First-principles data

LaBiTe (Pnma); DFT (r2SCAN); formation energy -1.4 eV/atom
CeRe4P2 (Cmmm); DFT (PBE); volume 16 Å³/atom
Ru2Rh (P63/mmc); DFT (r2SCAN); calculated band gap 0.0 eV
Ba2MnSbO6 (I4/mmm); DFT (PBE); formation energy -2.1 eV/atom
NaTbO2 (C2), U: 5, valence: 3; r²SCAN+U, with Tb³⁺ and U = 5 eV; position of the highest filled 4f level by r2SCAN+U -0.4 eV; position of the lowest empty 4f level by r2SCAN+U 5.7 eV
K2Ca3O4 (R-3m); r²SCAN+rVV10; density 2.58 g/cm³; cohesive energy 4.69 eV/atom; states at Fermi level 0.338 per eV per atom
Ag2MnF6 (P-3m1); DFT (r2SCAN); calculated band gap 2.3 eV
Ba4Co2Ga2O11 (R-3m); r²SCAN+U; calculated least direct gap 1.44 eV
Ba2La2Cu2Tc2O11 (P4/mmm); r²SCAN+rVV10; magnetic moment 0.0 μB/atom
NaMnF4 (P21/c), double counting: following, kelvin: 600; PBEsol+DMFT at 600 K, paramagnetic; paramagnet's gap by DMFT 3.4 eV; paramagnet's largest lasting local moment along one axis by DMFT 3.9 μB; largest instantaneous local moment along one axis by DMFT 3.98 μB
Cs3MnF5 (P4/mmm); r²SCAN+U; magnetic moment 0.0 μB/atom
Tl3Mo2Br9 (P1); r²SCAN+rVV10; formation energy -0.9 eV/atom